DFT results

| crystal | symmetry | theory | result |
|---|---|---|---|
| BaS3Te | #62 | r2SCAN+SOC | VB spin splitting 0.00 meV; valence-band spin-splitting strength α_v 0.00 eV Å; spin-splitting energy ΔE (CB) 0.00 meV; conduction-band spin-splitting coefficient α 0.00 eV Å |
| BrMg2P | #166 | r2SCAN+SOC | VB spin splitting 0.00 meV; valence-band spin-splitting strength α_v 0.00 eV Å; spin-splitting energy ΔE (CB) 0.00 meV; conduction-band spin-splitting coefficient α 0.00 eV Å |
| NO6TeY | #64 | r2SCAN+SOC | VB spin splitting 0.00 meV; valence-band spin-splitting strength α_v 0.00 eV Å; spin-splitting energy ΔE (CB) 0.00 meV; conduction-band spin-splitting coefficient α 0.00 eV Å |
| YTiTaO6 (yttrium titanium tantalum oxide) | #14 | r2SCAN+SOC | VB spin splitting 0.00 meV; valence-band spin-splitting strength α_v 0.00 eV Å; spin-splitting energy ΔE (CB) 0.00 meV; conduction-band spin-splitting coefficient α 0.00 eV Å |
| CaBi4Ti4O15 (CBTi) | #36 | r2SCAN+SOC | VB spin splitting 10 meV; spin-splitting energy ΔE (CB) 47 meV; conduction-band spin-splitting coefficient α 0.51 eV Å |
| C12H6F4 | P-1 | r2SCAN+SOC | VB spin splitting 0.00 meV; valence-band spin-splitting strength α_v 0.00 eV Å; spin-splitting energy ΔE (CB) 0.00 meV; conduction-band spin-splitting coefficient α 0.00 eV Å |
| Cs2AgI5 | Fmmm | r2SCAN+SOC | VB spin splitting 0.00 meV; valence-band spin-splitting strength α_v 0.00 eV Å; spin-splitting energy ΔE (CB) 0.00 meV; conduction-band spin-splitting coefficient α 0.00 eV Å |
| Ca2MoO6Zn | #146 | r2SCAN+SOC | VB spin splitting 0.00 meV; spin-splitting energy ΔE (CB) 6 meV; conduction-band spin-splitting coefficient α 0.11 eV Å |
| Li4RhNbO6 | C2 | r2SCAN+SOC | VB spin splitting 4 meV; valence-band spin-splitting strength α_v 0.08 eV Å; spin-splitting energy ΔE (CB) 33 meV |
| Br8Cl2Sr5 | #85 | r2SCAN+SOC | VB spin splitting 0.00 meV; valence-band spin-splitting strength α_v 0.00 eV Å; spin-splitting energy ΔE (CB) 0.00 meV; conduction-band spin-splitting coefficient α 0.00 eV Å |
| Na2Cd(SO4)2·4H2O | P21/c | r2SCAN+SOC | VB spin splitting 0.00 meV; valence-band spin-splitting strength α_v 0.00 eV Å; spin-splitting energy ΔE (CB) 0.00 meV; conduction-band spin-splitting coefficient α 0.00 eV Å |
| Ag3BiS3 | #161 | r2SCAN+SOC | VB spin splitting 0.00 meV; valence-band spin-splitting strength α_v 0.09 eV Å; spin-splitting energy ΔE (CB) 390 meV |
| SiBr4 (silicon(IV) bromide) | #14 | r2SCAN+SOC | VB spin splitting 0.00 meV; valence-band spin-splitting strength α_v 0.00 eV Å; spin-splitting energy ΔE (CB) 0.00 meV; conduction-band spin-splitting coefficient α 0.00 eV Å |
| Cl6Cs4Mg | #167 | r2SCAN+SOC | VB spin splitting 0.00 meV; valence-band spin-splitting strength α_v 0.00 eV Å; spin-splitting energy ΔE (CB) 0.00 meV; conduction-band spin-splitting coefficient α 0.00 eV Å |
| AlGaMgSe4 | #82 | r2SCAN+SOC | VB spin splitting 0.00 meV; spin-splitting energy ΔE (CB) 0.00 meV |
| GaF3 (gallium(III) fluoride) | #63 | r2SCAN+SOC | VB spin splitting 0.00 meV; valence-band spin-splitting strength α_v 0.00 eV Å; spin-splitting energy ΔE (CB) 0.00 meV; conduction-band spin-splitting coefficient α 0.00 eV Å |